Computed values

H-adsorbed γ-TiAl(110), Al-terminated, 1.37 nm² surface supercell / RPBE//rev-vdW-DF2 (remark: not checked against measurements) / mean formation energy per adsorbate at 13.1 per nm², against H2(g): -0.20 eV / mean formation energy per adsorbate at 17.5 per nm², against H2(g): -0.13 eV / mean formation energy per adsorbate at 21.9 per nm², against H2(g): -0.07 eV / mean formation energy per adsorbate at 23.4 per nm², against H2(g): -0.06 eV
pentane-2,4-dionate on the Rh(211) surface, 1.07 nm² cell, acac: acetylacetonate / RPBE//rev-vdW-DF2 (remark: not checked against measurements) / mean energy of formation per adspecies at a surface density of 0.9 nm⁻², relative to CH4(g), H2O(g) and H2(g): 5.83 eV / mean energy of formation per adspecies at a surface density of 1.9 nm⁻², relative to CH4(g), H2O(g) and H2(g): 6.05 eV / mean energy of formation per adspecies at a surface density of 2.8 nm⁻², relative to CH4(g), H2O(g) and H2(g): 6.38 eV / mean energy of formation per adspecies at a surface density of 3.7 nm⁻², relative to CH4(g), H2O(g) and H2(g): 6.85 eV / mean energy of formation per adspecies at a surface density of 4.7 nm⁻², relative to CH4(g), H2O(g) and H2(g): 7.21 eV
TiN(100) slab with N/Ti termination and a CHC adsorbate layer, 1.07 nm² surface supercell / RPBE//rev-vdW-DF2 (remark: not checked against measurements) / integral formation energy per adsorbate at 0.9 nm⁻², CH4(g)/H2(g) references: 4.33 eV / integral formation energy per adsorbate at 3.7 nm⁻², CH4(g)/H2(g) references: 4.57 eV
Cl adatom layer on CoAl(110) terminated by both Al and Co atoms, 0.91 nm² surface supercell / RPBE//rev-vdW-DF2 (remark: not checked against measurements) / mean formation energy per adsorbate at 1.1 per nm², against Cl2(g): -1.94 eV / mean formation energy per adsorbate at 3.3 per nm², against Cl2(g): -1.97 eV / mean formation energy per adsorbate at 4.4 per nm², against Cl2(g): -2.00 eV / mean formation energy per adsorbate at 6.6 per nm², against Cl2(g): -1.78 eV / mean formation energy per adsorbate at 7.7 per nm², against Cl2(g): -1.65 eV / mean formation energy per adsorbate at 8.8 per nm², against Cl2(g): -1.59 eV
N-terminated ε-TaN(10-11) with an adsorbed layer of NH, 1.12 nm² surface supercell / RPBE//rev-vdW-DF2 (remark: not checked against measurements; the surface itself rearranges; a forced packing, past saturation) / integral formation energy per adsorbate at 16.1 nm⁻², NH3(g)/H2(g) references: 1.02 eV / integral formation energy per adsorbate at 17.0 nm⁻², NH3(g)/H2(g) references: 1.13 eV
CH-covered Si-terminated MnP-type RhSi(011) (cell setting b < a < c), 1.58 nm² surface supercell / optB88-vdW//rev-vdW-DF2 (remark: not checked against measurements; the surface itself rearranges) / integral formation energy per adsorbate at 12.0 nm⁻², CH4(g)/H2(g) references: 2.05 eV / integral formation energy per adsorbate at 12.6 nm⁻², CH4(g)/H2(g) references: 2.17 eV
an adlayer of NiCp on Ni/Si-terminated NiSi(111), 1.16 nm² cell / RPBE//rev-vdW-DF2 (remark: not checked against measurements) / E_f per adsorbate at 0.9 nm⁻² (average, referenced to Ni(s), CH4(g) and H2(g)): 5.36 eV / E_f per adsorbate at 1.7 nm⁻² (average, referenced to Ni(s), CH4(g) and H2(g)): 5.45 eV / E_f per adsorbate at 2.6 nm⁻² (average, referenced to Ni(s), CH4(g) and H2(g)): 5.54 eV / E_f per adsorbate at 3.5 nm⁻² (average, referenced to Ni(s), CH4(g) and H2(g)): 6.06 eV / E_f per adsorbate at 4.3 nm⁻² (average, referenced to Ni(s), CH4(g) and H2(g)): 6.61 eV
adlayer of Cp on Si-terminated ZrSi2(021) (axes c < a < b), 1.53 nm² surface supercell / rev-vdW-DF2 (remark: not checked against measurements; at best metastable in rev-vdW-DF2; a forced packing, past saturation) / integral formation energy per adsorbate at 6.6 nm⁻², CH4(g)/H2(g) references: 6.49 eV
atomic fluorine overlayer on the molybdenum (111) surface, 1.2 nm² surface supercell / rev-vdW-DF2 / mean formation energy per adsorbate at 0.8 per nm², against F2(g): -4.19 eV / mean formation energy per adsorbate at 2.5 per nm², against F2(g): -4.23 eV / mean formation energy per adsorbate at 5.8 per nm², against F2(g): -4.27 eV / mean formation energy per adsorbate at 8.3 per nm², against F2(g): -4.18 eV / mean formation energy per adsorbate at 11.6 per nm², against F2(g): -3.91 eV / mean formation energy per adsorbate at 14.1 per nm², against F2(g): -3.73 eV
an adlayer of atomic I on Al/Ir-terminated IrAl(110), 1.02 nm² cell / RPBE//rev-vdW-DF2 (remark: not checked against measurements) / mean formation energy per adsorbate at 1.0 per nm², against I2(g): -1.33 eV / mean formation energy per adsorbate at 2.0 per nm², against I2(g): -1.40 eV / mean formation energy per adsorbate at 2.9 per nm², against I2(g): -1.38 eV / mean formation energy per adsorbate at 3.9 per nm², against I2(g): -1.41 eV / mean formation energy per adsorbate at 4.9 per nm², against I2(g): -1.22 eV / mean formation energy per adsorbate at 5.9 per nm², against I2(g): -1.11 eV
NH* on Ru(10-11), 0.93 nm² surface supercell / RPBE//rev-vdW-DF2 (remark: the surface itself rearranges; a forced packing, past saturation) / integral formation energy per adsorbate at 16.2 nm⁻², NH3(g)/H2(g) references: 0.97 eV
an adlayer of atomic Br on Hf/N-terminated HfN(100), 1.03 nm² cell / r²SCAN+rVV10//rev-vdW-DF2 (remark: not checked against measurements; the surface itself rearranges; at best metastable in rev-vdW-DF2; a forced packing, past saturation; the program warned about an electronic state) / mean formation energy per adsorbate at 10.7 per nm², against Br2(g): -2.11 eV
O/C54-TiSi2(131) (atomic adlayer, Si/Ti-terminated surface, a < b < c), 1.11 nm² surface supercell / optB88-vdW//rev-vdW-DF2 (remark: not checked against measurements; the surface itself rearranges; lies above a mixture of thinner and denser layers in rev-vdW-DF2) / mean formation energy per adsorbate at 13.6 per nm², against O2(g): -3.98 eV
atomic F adlayer on Si-terminated Mo5Si3(110), 1.01 nm² surface supercell / optB88-vdW//rev-vdW-DF2 (remark: not checked against measurements; the surface itself rearranges; at best metastable in rev-vdW-DF2; may be far too high, as forms that rebuild the surface were set aside) / mean formation energy per adsorbate at 17.9 per nm², against F2(g): -3.50 eV
HCOO* on Ir(111), 1.03 nm² surface supercell / optB88-vdW//rev-vdW-DF2 / mean energy of formation per adspecies at a surface density of 8.7 nm⁻², relative to H2O(g), CH4(g) and H2(g): 1.22 eV / mean energy of formation per adspecies at a surface density of 9.7 nm⁻², relative to H2O(g), CH4(g) and H2(g): 1.50 eV
NH2 adlayer on the Si-terminated PtSi(011) surface (axes b < a < c), 1.58 nm² surface supercell / rev-vdW-DF2 (remark: not checked against measurements; the surface itself rearranges; lies above a mixture of thinner and denser layers in rev-vdW-DF2) / integral formation energy per adsorbate at 7.0 nm⁻², NH3(g)/H2(g) references: -0.82 eV / integral formation energy per adsorbate at 7.6 nm⁻², NH3(g)/H2(g) references: -0.78 eV
CH3C* on Pt(111), 1.29 nm² surface supercell / optB88-vdW//rev-vdW-DF2 / integral formation energy per adsorbate at 9.3 nm⁻², CH4(g)/H2(g) references: 1.80 eV / integral formation energy per adsorbate at 10.1 nm⁻², CH4(g)/H2(g) references: 1.95 eV / integral formation energy per adsorbate at 10.9 nm⁻², CH4(g)/H2(g) references: 2.11 eV
adsorbed layer of Al(CH3) on Al-terminated RuAl(100), 1.07 nm² surface supercell / optB88-vdW//rev-vdW-DF2 (remark: not checked against measurements) / E_f per adsorbate at 0.9 nm⁻² (average, referenced to Al(s), CH4(g) and H2(g)): 1.00 eV / E_f per adsorbate at 4.7 nm⁻² (average, referenced to Al(s), CH4(g) and H2(g)): 0.17 eV / E_f per adsorbate at 6.5 nm⁻² (average, referenced to Al(s), CH4(g) and H2(g)): 0.17 eV / E_f per adsorbate at 8.4 nm⁻² (average, referenced to Al(s), CH4(g) and H2(g)): 0.31 eV / E_f per adsorbate at 9.3 nm⁻² (average, referenced to Al(s), CH4(g) and H2(g)): 0.41 eV
NH2/MoSi2(110) adlayer (tetragonal, Mo/Si-terminated substrate), 1.25 nm² surface supercell / optB88-vdW//rev-vdW-DF2 (remark: not checked against measurements) / integral formation energy per adsorbate at 0.8 nm⁻², NH3(g)/H2(g) references: -0.91 eV / integral formation energy per adsorbate at 3.2 nm⁻², NH3(g)/H2(g) references: -0.78 eV / integral formation energy per adsorbate at 5.6 nm⁻², NH3(g)/H2(g) references: -0.68 eV / integral formation energy per adsorbate at 7.2 nm⁻², NH3(g)/H2(g) references: -0.63 eV / integral formation energy per adsorbate at 8.8 nm⁻², NH3(g)/H2(g) references: -0.57 eV
CoSi(100) slab with Co/Si termination and a CH2CHCH2 adsorbate layer, 1.17 nm² surface supercell / rev-vdW-DF2 (remark: not checked against measurements) / integral formation energy per adsorbate at 0.9 nm⁻², CH4(g)/H2(g) references: 1.83 eV / integral formation energy per adsorbate at 1.7 nm⁻², CH4(g)/H2(g) references: 1.86 eV / integral formation energy per adsorbate at 2.6 nm⁻², CH4(g)/H2(g) references: 1.92 eV / integral formation energy per adsorbate at 3.4 nm⁻², CH4(g)/H2(g) references: 1.96 eV / integral formation energy per adsorbate at 4.3 nm⁻², CH4(g)/H2(g) references: 2.14 eV / integral formation energy per adsorbate at 5.1 nm⁻², CH4(g)/H2(g) references: 2.42 eV
atomic Cl adlayer on Si-terminated NbSi2(10-12), 1.53 nm² surface supercell / RPBE//rev-vdW-DF2 (remark: not checked against measurements; the surface itself rearranges; may be far too high, as forms that rebuild the surface were set aside) / mean formation energy per adsorbate at 12.4 per nm², against Cl2(g): -1.07 eV
atomic P adsorbed on Ni-terminated δ-Ni2Si(100) (axes b < a < c), 1.05 nm² surface supercell / rev-vdW-DF2 (remark: not checked against measurements; the surface itself rearranges) / integral formation energy per adsorbate at 11.5 nm⁻², PH3(g)/H2(g) references: -0.77 eV
adlayer of atomic Si on Si-terminated HfSi(210) (axes b < c < a), 1.07 nm² surface supercell / rev-vdW-DF2 (remark: not checked against measurements; lies above a mixture of thinner and denser layers in rev-vdW-DF2) / integral formation energy per adsorbate at 3.7 nm⁻², SiH4(g)/H2(g) references: -0.20 eV / integral formation energy per adsorbate at 5.6 nm⁻², SiH4(g)/H2(g) references: -0.18 eV / integral formation energy per adsorbate at 7.5 nm⁻², SiH4(g)/H2(g) references: -0.20 eV / integral formation energy per adsorbate at 9.4 nm⁻², SiH4(g)/H2(g) references: -0.24 eV / integral formation energy per adsorbate at 11.2 nm⁻², SiH4(g)/H2(g) references: -0.25 eV / integral formation energy per adsorbate at 13.1 nm⁻², SiH4(g)/H2(g) references: -0.27 eV
an adlayer of NH on Si-terminated NiSi2(111), 1.15 nm² cell / RPBE//rev-vdW-DF2 (remark: not checked against measurements; the surface itself rearranges; at best metastable in rev-vdW-DF2; lies above a mixture of thinner and denser layers in rev-vdW-DF2) / integral formation energy per adsorbate at 11.3 nm⁻², NH3(g)/H2(g) references: 0.66 eV
adlayer of Cp on Si-terminated tetragonal WSi2(112), 1.66 nm² surface supercell / RPBE//rev-vdW-DF2 (remark: not checked against measurements) / integral formation energy per adsorbate at 4.2 nm⁻², CH4(g)/H2(g) references: 6.69 eV / integral formation energy per adsorbate at 4.8 nm⁻², CH4(g)/H2(g) references: 6.90 eV
(001) facet of θ-CuAl2, Al-terminated, with adsorbed CN, 1.46 nm² surface supercell / rev-vdW-DF2 (remark: not checked against measurements; the surface itself rearranges; at best metastable in rev-vdW-DF2; lies above a mixture of thinner and denser layers in rev-vdW-DF2; may be far too high, as forms that rebuild the surface were set aside) / mean energy of formation per adspecies at a surface density of 11.6 nm⁻², relative to CH4(g), NH3(g) and H2(g): 2.65 eV
an adlayer of (CH3)3CN on W(110), 1.14 nm² cell / optB88-vdW//rev-vdW-DF2 (remark: not checked against measurements) / mean energy of formation per adspecies at a surface density of 0.9 nm⁻², relative to CH4(g), NH3(g) and H2(g): 0.48 eV / mean energy of formation per adspecies at a surface density of 1.8 nm⁻², relative to CH4(g), NH3(g) and H2(g): 0.47 eV / mean energy of formation per adspecies at a surface density of 2.6 nm⁻², relative to CH4(g), NH3(g) and H2(g): 0.52 eV / mean energy of formation per adspecies at a surface density of 3.5 nm⁻², relative to CH4(g), NH3(g) and H2(g): 0.59 eV
an adlayer of Cp on Cu(111), 0.9 nm² cell / optB88-vdW//rev-vdW-DF2 (remark: not checked against measurements) / integral formation energy per adsorbate at 1.1 nm⁻², CH4(g)/H2(g) references: 5.20 eV / integral formation energy per adsorbate at 2.2 nm⁻², CH4(g)/H2(g) references: 5.30 eV / integral formation energy per adsorbate at 3.3 nm⁻², CH4(g)/H2(g) references: 5.38 eV / integral formation energy per adsorbate at 4.4 nm⁻², CH4(g)/H2(g) references: 5.84 eV
CH3C* on Co(0001), 0.85 nm² surface supercell / RPBE//rev-vdW-DF2 (remark: not checked against measurements) / integral formation energy per adsorbate at 9.4 nm⁻², CH4(g)/H2(g) references: 2.50 eV / integral formation energy per adsorbate at 10.6 nm⁻², CH4(g)/H2(g) references: 2.78 eV
adsorbed layer of CH3CH(CH2)CH3 on Al-terminated Al3Ta(110), 1.4 nm² surface supercell / rev-vdW-DF2 (remark: not checked against measurements) / integral formation energy per adsorbate at 5.0 nm⁻², CH4(g)/H2(g) references: 2.43 eV / integral formation energy per adsorbate at 5.7 nm⁻², CH4(g)/H2(g) references: 2.81 eV
CH3O adlayer on the Si-terminated IrSi(011) surface (axes b < a < c), 1.57 nm² surface supercell / r²SCAN+rVV10//rev-vdW-DF2 (remark: not checked against measurements; the surface itself rearranges; may be far too high, as forms that rebuild the surface were set aside) / mean energy of formation per adspecies at a surface density of 12.7 nm⁻², relative to CH4(g), H2O(g) and H2(g): 0.97 eV
adsorbed layer of CH3O on Si-terminated TaSi2(10-12), 1.53 nm² surface supercell / optB88-vdW//rev-vdW-DF2 (remark: not checked against measurements; the surface itself rearranges) / mean energy of formation per adspecies at a surface density of 9.2 nm⁻², relative to CH4(g), H2O(g) and H2(g): 0.08 eV